Calculated properties

formula  symmetry  theory  hole effective mass (harmonic mean over directions) [m₀]
ScInAlN3  P3m1  r²SCAN  0.867